First-principles data

With PBEsol on HSE06 geometries, we obtain for substitutional tungsten in carbon (No. 227) (-1 charge state, electron spin 1/2, approximately tetragonal (D_2d) center) a net spin on all the C atoms of 0.39 electrons and a net spin on all the W atoms of 0.61 electrons.

With DFT (PBEsol), we obtain for a cluster of 5 Rh atoms on the bare (010) surface of α-MoO3 (lowest-lying isomer found, unreacted with the support) (remark: the same calculation in r2SCAN+rVV10 missed its lab check; an atom lies within the surface; includes a change of depth between the clusters) an energy to split into adsorbed clusters of 3 and 2 atoms of 1.01 eV.

With HSE06 (relaxed in HSE06), we obtain for N on O's site in amorphous Ga-Zn oxide (Ga:Zn = 1:2) (at an O site originally bonded to Ga at 1.77 Å, Zn at 1.90 Å, Zn at 1.96 Å) (remark: a learned potential made the glass; not checked against measurements, and a related check on crystals missed; one site in one model) an effective correlation energy U of 0.11 eV.

Calculations on the etch step (*O)2SiF2 + HF(g) + H2O(g) → (*O)SiF3 + *OH + H2O(g) (HF breaking the Si-O back bond, with H2O as the proton's relay) on α-quartz SiO2(0001) at a coverage of 9.7 F nm⁻² (simulation box with 1.44 nm² in-plane area) with HSE06-D3(BJ)//r2SCAN+rVV10 (remark: r2SCAN+rVV10 missed its lab check on barriers; a barrierless path may exist; a better way to the gas may need less; a state may be no true minimum; the saddle may be that of another motion) yield an overall barrier (largest rise from any state to a later one, desorption included) of 0.87 eV.

Calculations on a carbon–oxygen defect pair (C_i–O_i) in 4H-silicon carbide (4H polytype, charge -1, Cs symmetry, local vibrational mode: the 3rd highest of 5 found about its light atoms, shared by the defect's C and O) with r2SCAN meta-GGA (remark: may lie within the host's longitudinal optical band) yield an isotope shift of the harmonic wavenumber (¹³C in place of ¹²C at the defect's C) of -13.8 cm-1 and an isotope shift of the harmonic wavenumber (¹⁸O in place of ¹⁶O at the defect's O) of -20.0 cm-1.

Calculations on N on Si's site near the interface of SiO2 on Si0.75Ge0.25(001) strained to Si (3.8 Å deep in Si0.75Ge0.25, measured from interface 1) with HSE06 hybrid DFT (remark: one site in one model; this method missed its lab check) yield a transition level above valence band of Si0.75Ge0.25 (0/-1) of 0.43 eV.

With HSE06 on r2SCAN geometries, we obtain for an O atom (bonded to 2 Ga and 1 Zn; 3.28 Å from the defect) at an O vacancy with one H 2.2 Å away (charge -1; as H on metal; the missing O was bonded to 2 Ga and 2 Zn; the metals nearest to the vacant site are Ga at 1.4 Å, Ga at 1.6 Å, Zn at 2.1 Å, Zn at 2.6 Å and Zn at 2.7 Å) in a-Ga-Zn-O (cation ratio Ga:Zn = 1:1) (remark: such values missed their lab check; a learned potential made the glass; metals trap two of the electrons) a quadrupole coupling C_Q of ¹⁷O of 5.19 MHz.

With transition-state theory on r2SCAN+rVV10, we obtain for a stepped Ir(100) surface with a single Cr adatom at a close-packed step (remark: this method missed its lab check on barriers; the prefactor is assumed, and may be tenfold off) a rate per path of descending the step by exchange (25 °C) of 3.8e-14 s⁻¹, a rate per path of descending the step by exchange (100 °C) of 6.5e-09 s⁻¹, a rate per path of descending the step by exchange (250 °C) of 0.0061 s⁻¹ and a rate per path of descending the step by exchange (400 °C) of 12 s⁻¹.